Mg2SeI2 [P-3m1] by SevenNet-l3i5+D3(BJ) (machine-learned potential) → ΔHf -1.30 eV/atom